Computed values

According to r²SCAN-D4//ωB97X-D3(BJ), the gas-phase dissociative electron attachment e⁻ + MgMe(OH) → Mg(OH)⁻ + CH3 (remark: not checked against measurements) has a reaction threshold energy from thermochemistry at 0 K of 1.45 eV.
According to HSE06 on r²SCAN geometries, a Ga atom (neighbours O at 1.83, 1.88 and 1.88 Å; H at 1.58 Å; nearest metal Zn at 2.89 Å; 1.58 Å from the defect) at an O vacancy holding one H (charge +1; as H on metal; the missing O was bonded to 1 In, 2 Ga and 1 Zn; nearest metals Ga at 1.8 Å, Zn at 2.0 Å, Ga at 2.3 Å, In at 2.6 Å and In at 3.3 Å) in amorphous In-Ga-Zn oxide (In:Ga:Zn = 2:1:3) (remark: such values missed their lab check; a learned potential made the glass) has a ⁷¹Ga quadrupolar coupling constant C_Q of -14.0 MHz and an EFG asymmetry parameter η of 0.58.
According to transition-state theory on HSE06-D3(BJ)//r²SCAN+rVV10, the etch step (*O)SiF3 + COF2(g) → *OCOF + SiF4(g) (COF2 breaking the last Si-O back bond; once the site has reacted with 1 HF) on geminal-silanol-terminated α-quartz SiO<sub>2</sub>(0001) (9.7 OH nm⁻²) (1.44 nm² cell) (remark: r2SCAN+rVV10 missed its lab check on barriers) has a log10 of the forward rate per vacant site (s⁻¹) from the gas at a reactant partial pressure of 1 Torr and 25 °C of -49.5, a log10 of the forward rate per vacant site (s⁻¹) from the gas at a reactant partial pressure of 1 Torr and 250 °C of -28.7, a log10 of the forward rate per vacant site (s⁻¹) from the gas at a reactant partial pressure of 1 Torr and 600 °C of -17.4, a log10(k/s⁻¹) for barrier crossing from the adsorbed state at 25 °C of -41.0 and a log10(k/s⁻¹) for barrier crossing from the adsorbed state at 250 °C of -19.2.
According to binary-encounter-Bethe (BEB) theory on Hartree-Fock orbitals with an ωB97M-V threshold, gaseous Zn(SMe)2 (name: bis(methanethiolato)zinc) (remark: not checked against measurements) has a total electron-impact ionization cross section at 70 eV of 16.1 Å², a total electron-impact ionization cross section at 100 eV of 15.4 Å², a total electron-impact ionization cross section at 200 eV of 12.1 Å², a total electron-impact ionization cross section at 500 eV of 7.18 Å² and a total electron-impact ionization cross section at 1000 eV of 4.42 Å².